Computed values

With rev-vdW-DF2, we obtain for solid Cd(C6H12N2)(Me)2 (C6H12N2 has SMILES C1CN2CCN1CC2) (molecular solid, space group: Pnma, formula units per primitive cell: 4) a mean r(Cd–C) of 2.166 angstrom, a mean r(Cd–N) of 2.589 angstrom, a shortest H···H contact between neighboring molecules of 2.10 angstrom, a shortest intermolecular C···H distance of 2.85 angstrom, a shortest intermolecular N···C distance of 3.57 angstrom and a shortest intermolecular Cd···N distance of 2.75 angstrom.